Calculated properties

Au2SO4 (space group Fddd) (on the lattice of Ag2SO4) was studied in PBE+D3(BJ), where its mean distance to the nearest neighbour equals 1.735 Å and its mean distance from the Au site to its 2 nearest neighbours equals 2.320 Å.
Within LDA, Cs2Ge2Cl3Br3 (space group #8) (sheared by +0.75% between the [001] and [010] axes) is found to have a mean distance to the nearest neighbour of 2.759 Å, a shortest distance from Cs to its first shell of neighbours of 3.598 Å and a longest distance from Cs to its first shell of neighbours of 3.861 Å.
Within PBE, ZrVN2 (space group #47) (sheared by +3.38% between the [001] and [010] axes) is found to have a mean distance to the nearest neighbour of 2.205 Å, a shortest distance from Zr to its first shell of neighbours of 2.205 Å and a longest distance from Zr to its first shell of neighbours of 2.222 Å.
Within PBEsol, Ir2TlGe2 (space group #164) (constrained to the Ir2TlSi2 lattice) is found to have a mean distance to the nearest neighbour of 2.435 Å and a mean distance from the Ge site to its 5 nearest neighbours of 2.607 Å.
Within PBE+D3(BJ), MoReTe4 (space group #8) (sheared by +1.5% between the [010] and [100] axes) is found to have a mean distance to the nearest neighbour of 2.684 Å, a shortest distance from Re to its first shell of neighbours of 2.650 Å and a longest distance from Re to its first shell of neighbours of 3.392 Å.
Sb3B5N8 (space group P3m1) (on the lattice of Al3B5N8) was studied in r²SCAN+D3(BJ), where its mean distance to the nearest neighbour equals 1.719 Å and its mean distance from the Sb site to its first shell of neighbours equals 2.108 Å.
Hf2WMo2C5 (space group R-3m) (-3% biaxial strain in the (0001) plane, other dimensions held) was studied in PBEsol, where its mean distance to the nearest neighbour equals 2.158 Å, its shortest distance from C to its first shell of neighbours equals 2.132 Å and its longest distance from C to its first shell of neighbours equals 2.230 Å.
A freestanding sheet of HfS2 (constrained to the HfSe2 lattice) was studied in PBE, where its mean distance to the nearest neighbour equals 2.584 Å, its height between the outermost atoms equals 2.784 Å and its mean distance from the S site to its 3 nearest neighbours equals 2.584 Å.
SbInS2Te (space group #44) (constrained to the SbGaS2Te lattice) was studied in PBE, where its mean distance to the nearest neighbour equals 2.578 Å and its mean distance from the In site to its 4 nearest neighbours equals 2.609 Å.
HfSi3O8 (space group #143) (constrained to the GeSi3O8 lattice) was studied in PBEsol, where its mean distance to the nearest neighbour equals 1.628 Å and its mean distance from the Hf site to its 4 nearest neighbours equals 1.915 Å.
Within PBEsol, MgZnO2 (space group Pmmn) (+2% biaxial strain in the (010) plane, other dimensions held) is found to have a mean distance to the nearest neighbour of 2.121 Å, a shortest distance from Zn to its first shell of neighbours of 2.120 Å and a longest distance from Zn to its first shell of neighbours of 2.189 Å.
A freestanding sheet of Sn2PtSSe5 (biaxially strained in plane by +3%) was studied in PBEsol, where its mean distance to the nearest neighbour equals 2.580 Å, its height between the outermost atoms equals 3.144 Å, its shortest distance from Pt to its first shell of neighbours equals 2.446 Å and its longest distance from Pt to its first shell of neighbours equals 2.520 Å.
Within PBEsol, Sc2B2SbP3 (space group #42) (constrained to the Al2B2SbP3 lattice) is found to have a mean distance to the nearest neighbour of 2.112 Å and a mean distance from the Sc site to its 4 nearest neighbours of 2.472 Å.
Ba2CrVS6 (space group P-3m1) (on the lattice of Ba2TiVS6) was studied in PBEsol, where its mean distance to the nearest neighbour equals 2.541 Å and its mean distance from the Cr site to its 6 nearest neighbours equals 2.343 Å.
Within PBE, MnVO4 (space group Pmn21) (+6.75% shear strain between [100] and [001]) is found to have a mean distance to the nearest neighbour of 1.878 Å, a shortest distance from V to its first shell of neighbours of 1.866 Å and a longest distance from V to its first shell of neighbours of 2.001 Å.
ZnSe (space group #186) (constrained to the ZnS lattice) was studied in PBEsol, where its mean distance to the nearest neighbour equals 2.321 Å and its mean distance from the Se site to its 4 nearest neighbours equals 2.322 Å.
Within PBE, AlNi (space group #12) (constrained to the AlCu lattice) is found to have a mean distance to the nearest neighbour of 2.510 Å and a mean distance from the Ni site to its 12 nearest neighbours of 2.716 Å.
Within PBE+D3(BJ), InTe (space group P63/mmc) (on the lattice of InSe) is found to have a mean distance to the nearest neighbour of 2.724 Å and a mean distance from the Te site to its 3 nearest neighbours of 2.771 Å.
Pb2TiSnO6 (space group #123) (constrained to the Ca2TiSnO6 lattice) was studied in PBEsol, where its mean distance to the nearest neighbour equals 2.100 Å and its mean distance from the Pb site to its 12 nearest neighbours equals 2.785 Å.
Within PBE, C14 ScFe2 (constrained to the TaFe2 lattice) is found to have a mean distance to the nearest neighbour of 2.519 Å and a mean distance from the Sc site to its 16 nearest neighbours of 2.839 Å.
Within r2SCAN, In2TeS (space group Fmmm) (+1.6% uniaxial strain along [001], other dimensions held) is found to have a mean distance to the nearest neighbour of 2.830 Å, a shortest distance from S to its first shell of neighbours of 2.507 Å and a longest distance from S to its first shell of neighbours of 2.507 Å.
Within PBEsol, a freestanding sheet of C (uniaxial ΔL/L_0 = +1% along the in-plane direction orthogonal to a shortest lattice vector) is found to have a mean distance to the nearest neighbour of 1.422 Å, a height between the outermost atoms of 0.000 Å, a shortest distance from C to its first shell of neighbours of 1.422 Å, a longest distance from C to its first shell of neighbours of 1.431 Å and a transverse strain in the plane of -0.179 %.
Within PBEsol, W3Ru8Al (space group #160) (constrained to the Nb3Ru8Al lattice) is found to have a mean distance to the nearest neighbour of 2.618 Å and a mean distance from the W site to its 16 nearest neighbours of 2.981 Å.
PtPdGeSi (space group #31) (constrained to the PtNiGeSi lattice) was studied in PBEsol, where its mean distance to the nearest neighbour equals 2.426 Å and its mean distance from the Pd site to its 10 nearest neighbours equals 2.616 Å.